First-principles data

| Crystal | System | Method | Remark | d(Ca–O) between the attacked and leaving atoms [Å] | r(Ca_attacked–O_molecule) [Å] | O–H distance (O from the molecule, H the transferred atom) [Å] | d(O_leaving–H_transferred) [Å] |
|---|---|---|---|---|---|---|---|
| CaMgSi2O6 with an amorphous structure | reaction Ca-O + H2O → Ca-OH + H-O of one molecule with one Ca-O bond, at one 2.24 Å bond picked for a low transition state, with the attacked Ca bonded to 5 O, and the leaving O to 1 Si, 1 Mg and 1 Ca at angles of 99° and 107° to the bond, with the molecule beside it, before it reacts | r2SCAN+rVV10 | a learned potential made the glass; other bonds change too | 2.30 | 2.41 | 1.00 | 1.68 |